SrTaSO7 [Aea2, orthorhombic]
functional: r2SCAN
net magnetization: 0.00 μB/atom

Zn3Fe4S9 [P1]
functional: r2SCAN
ΔHf: -0.65 eV/atom

MgNi2Bi [P3, trigonal]
functional: r²SCAN+rVV10
V/N: 17.2 Å3/atom

Co4Pd12S7 [I-43m, cubic], (100) surface
functional: r2SCAN
workfunction: 4.69 eV

anticotunnite lithium oxide, element: Li
functional: r²SCAN-L
mean shielding of ⁷Li: 86.3 ppm
spread of ⁷Li's shielding between its sites: 1 ppm

Zr(CO3)2 (zirconium(IV) carbonate) [P21/c, monoclinic]
functional: r²SCAN+rVV10
volumetric mass density: 3.14 g/cm^3
energy relative to the most stable decomposition products: 23 meV/atom
cohesive energy: 6.44 eV/atom

SrAg2F4 [P4/mmm, tetragonal]
functional: r²SCAN+rVV10
V/N: 14.4 Å3/atom

Cs2CuGaI6 [Imm2, orthorhombic]
functional: HSE06
theoretical band gap: 1.83 eV

Co2B6O9F3(NO3) [P3, trigonal]
functional: r²SCAN+U+rVV10
Young's modulus: 89 GPa

NiPd2O5 [P-1, triclinic]
functional: r²SCAN+U+rVV10
V/N: 10.7 Å3/atom

Cu2Ge2O5 [P-1]
functional: r2SCAN
V/N: 12.2 Å3/atom

Na5RuO4 [C2/m]
functional: r2SCAN
volumetric mass density: 3.25 g/cm^3
energy relative to the most stable decomposition products: -6 meV/atom
cohesive energy: 3.73 eV/atom